LAK on r2SCAN geometries gives an In atom (bonded to 5 O; 3.41 Å from the defect) at an O vacancy with one H 2.7 Å away (charge -1; as H on metal; the missing O was bonded to 3 In and 1 Zn; the metals nearest to the vacant site are In at 1.5 Å, In at 2.1 Å, Zn at 2.2 Å, In at 2.4 Å and In at 3.7 Å) in amorphous In-Zn oxide (In:Zn = 2:1) (remark: such values missed their lab check, which had only other elements; a learned potential made the glass; it may ionize in a larger cell; metals trap two of the electrons, and in HSE06 such forms are almost never as stable as charge +1) a ¹¹⁵In quadrupolar coupling constant C_Q of -120 MHz.
LAK on r2SCAN geometries gives an In atom (bonded to 6 O at 2.08 to 2.37 Å) in a-InGaZnO (In:Ga:Zn = 5:1:3) (no defects, quench #6) (remark: such values missed their lab check, which had only other elements; a learned potential made the glass) a ¹¹⁵In quadrupolar coupling constant C_Q of 218 MHz.
LAK on r2SCAN geometries predicts that an In atom (bonded to 6 O; 2.66 Å from the defect) at an O vacancy (charge +2; the missing O was bonded to 1 In and 3 Ga; nearest metals Ga at 2.2 Å, Ga at 2.3 Å, Ga at 2.3 Å, In at 2.7 Å and Ga at 3.0 Å) in amorphous In-Ga oxide (In:Ga = 1:1) (remark: such values missed their lab check, which had only other elements; a learned potential made the glass) has a ¹¹⁵In quadrupolar coupling constant C_Q of 269 MHz.
HSE06 on r2SCAN geometries predicts that an In atom (bonded to 5 O; 2.82 Å from the defect) at interstitial H (charge +1; as a hydroxyl; nearest metals In at 2.6 Å, In at 2.6 Å, In at 2.6 Å, In at 2.8 Å and In at 3.4 Å) in amorphous In-Zn oxide (In:Zn = 5:1) (remark: such values missed their lab check, which had only other elements; a learned potential made the glass) has a ¹¹⁵In quadrupolar coupling constant C_Q of 237 MHz.
LAK on r2SCAN geometries predicts that an In atom (bonded to 4 O at 1.99 to 2.18 Å) in a-In2O3 (no defects, quench #5) (remark: such values missed their lab check, which had only other elements; a learned potential made the glass) has a ¹¹⁵In quadrupolar coupling constant C_Q of -275 MHz.
LAK on r2SCAN geometries gives an In atom (bonded to 4 O; 2.63 Å from the defect) at interstitial H (charge -1; as a hydroxyl; nearest metals Zn at 2.4 Å, Zn at 2.4 Å, In at 2.6 Å, In at 2.7 Å and Zn at 2.7 Å) in amorphous indium-zinc oxide (1:2 In:Zn) (remark: such values missed their lab check, which had only other elements; a learned potential made the glass; it may ionize in a larger cell; metals trap two of the electrons, and in HSE06 such forms are almost never as stable as charge +1; includes a lasting rearrangement of the glass) a ¹¹⁵In quadrupolar coupling constant C_Q of 284 MHz.
LAK on r2SCAN geometries predicts that an In atom (bonded to 5 O at 2.08 to 2.30 Å) in amorphous In-Ga-Zn oxide (In:Ga:Zn = 3:1:1) (defect-free, quenched sample 8) (remark: such values missed their lab check, which had only other elements; a learned potential made the glass) has a ¹¹⁵In quadrupolar coupling constant C_Q of -244 MHz.
r²SCAN predicts that an In atom (bonded to 5 O; to 6 O without the defect; 2.55 Å from the defect) at an O vacancy (charge +2; the missing O was bonded to 3 In and 2 Zn; nearest metals In at 2.3 Å, Zn at 2.5 Å, In at 2.5 Å, Zn at 2.5 Å and In at 2.6 Å) in a-InGaZnO (In:Ga:Zn = 4:1:1) (remark: such values missed their lab check, which had only other elements; a learned potential made the glass; includes a lasting rearrangement of the glass) has a ¹¹⁵In quadrupolar coupling constant C_Q of 213 MHz and an asymmetry η_Q of the quadrupole coupling tensor of 0.85.
r²SCAN gives an In atom (with a share of the trapped electrons; neighbours O at 2.21, 2.22, 2.34 and 2.64 Å; nearest metal Ga at 3.09 Å; 1.89 Å from the defect) at an O vacancy (charge 0; the missing O was bonded to 2 In and 1 Zn; nearest metals In at 1.9 Å, Zn at 2.3 Å, Zn at 2.6 Å, In at 2.7 Å and Zn at 3.2 Å) in a-InGaZnO (In:Ga:Zn = 2:1:2) (remark: such values missed their lab check, which had only other elements; a learned potential made the glass; it may ionize in a larger cell) a ¹¹⁵In quadrupolar coupling constant C_Q of -191 MHz and an asymmetry η_Q of the quadrupole coupling tensor of 0.32.
LAK on r2SCAN geometries predicts that an In atom (bonded to 5 O; to 6 O without the defect; 2.62 Å from the defect) at an O vacancy holding one H (charge +1; as H on metal; the missing O was bonded to 1 In and 2 Ga; nearest metals Ga at 1.8 Å, Ga at 2.0 Å, In at 2.6 Å, In at 3.3 Å and In at 3.3 Å) in amorphous indium-gallium oxide (2:1 In:Ga) (remark: such values missed their lab check, which had only other elements; a learned potential made the glass) has a ¹¹⁵In quadrupolar coupling constant C_Q of 161 MHz.
HSE06 on r2SCAN geometries predicts that an In atom (bonded to 5 O and 1 H; to 5 O without the defect; 1.91 Å from the defect) at an O vacancy holding two H (charge 0; as two H on metals; the missing O was bonded to 1 Ga and 3 Zn; nearest metals Ga at 1.6 Å, Zn at 2.1 Å, Zn at 2.2 Å, Zn at 2.7 Å and Zn at 3.4 Å) in a-InGaZnO (In:Ga:Zn = 1:3:6) (remark: such values missed their lab check, which had only other elements; a learned potential made the glass; the sign means little, as η is near 1) has a ¹¹⁵In quadrupolar coupling constant C_Q of -123 MHz.
LAK on r2SCAN geometries predicts that an In atom (neighbours O at 2.12, 2.17, 2.18 and 2.20 Å; H at 1.86 Å; nearest metal Zn at 3.17 Å; 1.86 Å from the defect) at an O vacancy with one H 2.0 Å away (charge -1; as H on metal; the missing O was bonded to 1 In, 1 Ga and 1 Zn; the metals nearest to the vacant site are Zn at 1.6 Å, Ga at 1.7 Å, In at 2.3 Å, Zn at 3.4 Å and In at 3.4 Å) in a-InGaZnO (In:Ga:Zn = 5:1:6) (remark: such values missed their lab check, which had only other elements; a learned potential made the glass; it may ionize in a larger cell; metals trap two of the electrons, and in HSE06 such forms are almost never as stable as charge +1) has a ¹¹⁵In quadrupolar coupling constant C_Q of 165 MHz and an asymmetry η_Q of the quadrupole coupling tensor of 0.81.
r²SCAN predicts that an In atom (bonded to 6 O and 1 H; to 6 O without the defect; 2.04 Å from the defect) at interstitial H (charge -1; as H on metal; nearest metals Zn at 1.6 Å, In at 2.0 Å, In at 2.7 Å, Zn at 2.7 Å and Zn at 2.8 Å) in amorphous indium-zinc oxide (1:1 In:Zn) (remark: such values missed their lab check, which had only other elements; a learned potential made the glass; usually not the lowest form at this charge; includes a lasting rearrangement of the glass) has a ¹¹⁵In quadrupolar coupling constant C_Q of -114 MHz and an asymmetry η_Q of the quadrupole coupling tensor of 0.88.
r²SCAN gives an In atom (bonded to 6 O; 2.88 Å from the defect) at interstitial H (charge -1; as a hydroxyl; nearest metals Ga at 2.5 Å, In at 2.7 Å, In at 2.9 Å, In at 2.9 Å and In at 3.0 Å) in a-InGaZnO (In:Ga:Zn = 3:2:1) (remark: such values missed their lab check, which had only other elements; a learned potential made the glass; it may ionize in a larger cell; metals trap two of the electrons, and in HSE06 such forms are almost never as stable as charge +1; includes a lasting rearrangement of the glass) a ¹¹⁵In quadrupolar coupling constant C_Q of 310 MHz and an asymmetry η_Q of the quadrupole coupling tensor of 0.10.
HSE06 on r2SCAN geometries predicts that an In atom (bonded to 5 O; 2.79 Å from the defect) at an O vacancy holding two H (charge +2; as one H on metal and a hydroxyl; the missing O was bonded to 1 In, 2 Ga and 1 Zn; nearest metals Ga at 1.7 Å, Zn at 2.0 Å, In at 2.2 Å, Ga at 2.9 Å and In at 3.8 Å) in a-InGaZnO (In:Ga:Zn = 2:1:1) (remark: such values missed their lab check, which had only other elements; a learned potential made the glass) has a ¹¹⁵In quadrupolar coupling constant C_Q of -114 MHz.
HSE06 on r2SCAN geometries predicts that an In atom (bonded to 5 O; 3.93 Å from the defect) at an O vacancy (charge +2; the missing O was bonded to 2 Ga and 1 Zn; nearest metals Ga at 2.3 Å, Zn at 2.4 Å, Ga at 2.6 Å, Ga at 3.5 Å and Ga at 3.6 Å) in a-InGaZnO (In:Ga:Zn = 1:4:1) (remark: such values missed their lab check, which had only other elements; a learned potential made the glass) has a ¹¹⁵In quadrupolar coupling constant C_Q of -230 MHz.
HSE06 on r2SCAN geometries predicts that an In atom (bonded to 6 O; 3.81 Å from the defect) at interstitial H (charge -1; as H on metal; nearest metals Zn at 1.8 Å, In at 1.9 Å, In at 2.9 Å, In at 3.3 Å and In at 3.4 Å) in a-InGaZnO (In:Ga:Zn = 10:1:1) (remark: such values missed their lab check, which had only other elements; a learned potential made the glass; the structure isn't a minimum in HSE06; usually not the lowest form at this charge) has a ¹¹⁵In quadrupolar coupling constant C_Q of 241 MHz.
HSE06 on r2SCAN geometries gives an In atom (bonded to 5 O; to 6 O without the defect; 2.15 Å from the defect) at an O vacancy (charge +2; the missing O was bonded to 4 In; nearest metals In at 2.2 Å, In at 2.4 Å, In at 2.6 Å, Ga at 2.7 Å and In at 2.8 Å) in a-InGaZnO (In:Ga:Zn = 2:3:1) (remark: such values missed their lab check, which had only other elements; a learned potential made the glass) a ¹¹⁵In quadrupolar coupling constant C_Q of -339 MHz.
LAK on r2SCAN geometries gives an In atom (bonded to 5 O; 3.66 Å from the defect) at an O vacancy holding two H (charge 0; as two H on metals; the missing O was bonded to 3 In and 1 Ga; nearest metals In at 2.1 Å, Ga at 2.2 Å, In at 2.3 Å, In at 2.4 Å and In at 3.3 Å) in amorphous indium-gallium oxide (3:1 In:Ga) (remark: such values missed their lab check, which had only other elements; a learned potential made the glass) a ¹¹⁵In quadrupolar coupling constant C_Q of 259 MHz.
LAK on r2SCAN geometries gives an In atom (bonded to 6 O; 2.81 Å from the defect) at interstitial H (charge -1; as a hydroxyl; nearest metals Zn at 2.3 Å, Zn at 2.4 Å, Zn at 2.5 Å, Zn at 2.6 Å and In at 2.8 Å) in a-InGaZnO (In:Ga:Zn = 2:1:3) (remark: such values missed their lab check, which had only other elements; a learned potential made the glass; metals trap two of the electrons, and in HSE06 such forms are almost never as stable as charge +1; includes a lasting rearrangement of the glass; the sign means little, as η is near 1) a ¹¹⁵In quadrupolar coupling constant C_Q of -141 MHz.
LAK on r2SCAN geometries gives an In atom (bonded to 6 O at 2.08 to 2.23 Å) in amorphous indium-gallium oxide (1:5 In:Ga) (no defects, quench #4) (remark: such values missed their lab check, which had only other elements; a learned potential made the glass) a ¹¹⁵In quadrupolar coupling constant C_Q of 154 MHz.
HSE06 on r2SCAN geometries predicts that an In atom (neighbours O at 2.11, 2.17, 2.23, 2.27 and 2.35 Å; H at 1.85 Å; nearest metal Ga at 3.06 Å; 1.85 Å from the defect) at interstitial H (charge -1; as H on metal; nearest metals In at 1.8 Å, In at 2.0 Å, Ga at 2.7 Å, Ga at 2.9 Å and Ga at 3.0 Å) in amorphous indium-gallium oxide (1:2 In:Ga) (remark: such values missed their lab check, which had only other elements; a learned potential made the glass; usually not the lowest form at this charge) has a ¹¹⁵In quadrupolar coupling constant C_Q of 286 MHz and an asymmetry η_Q of the quadrupole coupling tensor of 0.68.
r²SCAN gives an In atom (bonded to 5 O; 2.87 Å from the defect) at an O vacancy (charge 0; the missing O was bonded to 2 In and 2 Zn; nearest metals In at 1.7 Å, Zn at 1.9 Å, Zn at 2.1 Å, In at 2.9 Å and Zn at 3.2 Å) in amorphous In-Zn oxide (In:Zn = 1:5) (remark: such values missed their lab check, which had only other elements; a learned potential made the glass; it may ionize in a larger cell) a ¹¹⁵In quadrupolar coupling constant C_Q of 246 MHz and an asymmetry η_Q of the quadrupole coupling tensor of 0.30.